DFT results

WH3Br2 + H2 → WH4Br + HBr (gas-phase protonolysis)
functional: ωB97X-D3(BJ)
length of the reacting W–Br bond in the first reactant: 2.37 Å
Mayer's bond order for the reacting tungsten-bromine bond in the first-listed reactant: 1.20
Hirshfeld charge q_W in reactant 1: 0.35 e
reactive hydrogen–hydrogen bond length in the second reactant: 0.76 Å
Mayer bond index of the reacting H–H bond of the second reactant: 1.00